* w-BN (space group P63mc), uniaxially strained by +3% along [0001]: DFT-PBE effective mass of electrons 0.42 m0
* NaBiHf2O6 (space group P4mm): DFT (r2SCAN) effective mass of electrons 0.96 m0
* GaAlO3 (space group R3c): AM05 effective mass of electrons 0.32 m0
* ordered GeS0.25Se0.75 (space group Pmc21), uniaxially strained by -1% along [100]: DFT (LDA) effective mass of electrons 0.23 m0
* Ga4TeSe2S (space group P3m1): PBE+D3(BJ) effective mass of electrons 0.12 m0
* YGaAlN3 (space group Imm2), at the lattice parameters of InGaAlN3: DFT-PBE effective mass of electrons 0.43 m0
* Al3As2Sb (space group C222): DFT-PBEsol effective mass of electrons 0.15 m0
* InGaO3 II: RPBE effective mass of electrons 0.20 m0
* zinc-blende AlP (space group F-43m): DFT (r2SCAN) effective mass of electrons 0.32 m0
* Sr2HfTiO6 (space group P4/m), -0.75% biaxial strain in the (001) plane: DFT-PBE effective mass of electrons 0.69 m0
* ScGaO3 (space group C2/m): DFT-PBE effective mass of electrons 0.45 m0
* KMoS2 (space group P-1), +2% uniaxial strain along [100], other dimensions held: DFT-PBE effective mass of electrons 0.64 m0
* ordered Cd0.375Zn0.625S (space group P3m1): DFT-PBEsol effective mass of electrons 0.16 m0
* rutile TiO2 (space group P42/mnm): DFT (LDA) (remark: doubtful) effective mass of electrons 0.78 m0 [observed: TiO2 (anatase, I41/amd): electron mass = 1 m_e (approximate)]
* ordered Mg0.5Zn0.5O (space group Cm), uniaxially strained by +1.2% along [010]: DFT (r2SCAN) effective mass of electrons 0.30 m0
* ScInAl2O6 (space group R3): DFT-PBEsol effective mass of electrons 0.41 m0
* BaCaMg4P4 (space group P2/m), +3% biaxial strain in the (100) plane, other dimensions held: DFT-PBEsol effective mass of electrons 0.36 m0
* orthorhombic SnSe (space group Pnma), [001]–[100] shear strain: +2.25%: DFT (LDA) effective mass of electrons 0.14 m0
* Li2TaNbO6 (space group C2), uniaxially strained by -2% along [010]: DFT-PBE effective mass of electrons 1.53 m0
* In2GaAlP4 (space group I-4), biaxially strained by +1% in the (100) plane: DFT-PBEsol effective mass of electrons 0.11 m0
* Ba3HfF10 (space group Pmmm), at the lattice parameters of Pb3HfF10: DFT-PBE (remark: doubtful) effective mass of electrons 8.24 m0
* ordered CdTe0.75Se0.25 (space group P-43m), at the lattice parameters of Hg4Te3Se: DFT-PBEsol effective mass of electrons 0.05 m0
* orthorhombic MgSiN2, uniaxially strained by +3% along [100]: DFT-PBE effective mass of electrons 0.35 m0
* In5AlP4As2 (space group Cm): DFT (r2SCAN) effective mass of electrons 0.08 m0
* InGa2P3 (space group I-4m2): PBE+SOC effective mass of electrons 0.12 m0
* delafossite YCuO2 (space group R-3m), at p = 1.5 GPa: mBJ effective mass of electrons 0.71 m0
* RbBiO2 (space group R-3m): PBE+D3(BJ) effective mass of electrons 0.34 m0
* YIn4N5 (space group I4/m), -0.75% biaxial strain in the (001) plane: DFT (r2SCAN) effective mass of electrons 0.13 m0
* SrSnS3 (space group Pnma): PBE+D3(BJ) effective mass of electrons 0.68 m0
* ordered Ge0.25Si0.75O2 (space group P-4), biaxially strained by +2.4% in the (001) plane: DFT-PBEsol effective mass of electrons 0.60 m0
* AlB2N3 (space group Fmm2), at p = 0.5 GPa: DFT-PBE effective mass of electrons 0.48 m0
* ordered CdS0.75Se0.25 (space group R3m): DFT-PBE effective mass of electrons 0.09 m0